Simulation summary

According to DFT-r2SCAN, tetragonal CaY4Rh5 (No. 123) (remark: metallic, and in good metals electrons carry most of the heat) has a bulk-to-shear modulus ratio of 2.74, a compressional wave velocity of 4.50 km/s, a transverse acoustic velocity of 2.23 km/s, an average speed of sound of 2.50 km/s, a Debye characteristic temperature of 275 K and an amorphous limit of the lattice thermal conductivity of 0.68 W/mK.
At the r2SCAN+rVV10 level, orthorhombic BaZn2Sb2 (No. 62) shows a nearest-neighbour bond length d(Zn–Sb) of 2.65 angstrom and a nearest-neighbour bond length d(Ba–Sb) of 3.48 angstrom.